{"compound": "CuGe12Si16Sb3", "space_group": "P1", "method": "r²SCAN", "density [g/cm³]": 4.10, "energy above competing phases [meV/atom]": 71, "cohesive energy [eV/atom]": 4.08}
{"compound": "Mn4Fe3Al2", "space_group": "P-1", "system": "(111) surface", "method": "r²SCAN", "surface energy [J/m2]": 1.87}
{"compound": "Ti3Pt7", "space_group": "C2/m", "system": "S_{i}", "method": "r²SCAN", "binding energy of one added S atom [eV]": -2.07, "volume that one added S atom takes up [Å³]": 19.6, "change of the cell's net moment with one S atom added [μB]": 0.00}
{"compound": "SrSn3", "space_group": "R-3m", "method": "GGA-PBEsol", "net magnetic moment [μB/atom]": 0.00}
{"compound": "Ta8Zn(3 0 1) slab", "space_group": "I4/mmm", "method": "r²SCAN", "work function [eV]": 4.75}
{"compound": "Ca2Rh3Si", "space_group": "R-3m", "method": "r²SCAN", "net magnetic moment [μB/atom]": 0.00}
{"compound": "CdInSbTe", "space_group": "R3m", "method": "the study of doping limits (r²SCAN+rVV10, against HSE06's band edges)", "n-type doping limit below the conduction-band bottom [eV]": -0.26, "lower doping limit [eV]": -0.26}
{"compound": "Li2SrSnTe4", "space_group": "I-42m", "system": "(110) surface", "method": "r²SCAN", "surface energy [J/m2]": 0.31}
{"compound": "Ca3AlAs3", "space_group": "Pnma", "method": "r²SCAN+rVV10", "formation energy [eV/atom]": -1.27}
{"compound": "orthorhombic MgSiN2", "space_group": "Pna2_1", "method": "a fit to the RPA's screening (on r²SCAN's bands)", "inverse range of the screening [Å⁻¹]": 1.39}
{"compound": "Zr5NbC5", "space_group": "C2/m", "system": "O_{i}", "method": "r²SCAN", "binding energy of one added O atom [eV]": 6.23, "volume that one added O atom takes up [Å³]": -1.5, "change of the cell's net moment with one O atom added [μB]": 0.00}
{"compound": "BaSeO4", "space_group": "Pnma", "system": "(001) surface", "method": "r²SCAN+rVV10", "remark": "about 0.5 eV more on a face of like energy", "semilocal electron affinity [eV]": 2.78, "semilocal ionisation energy [eV]": 7.64}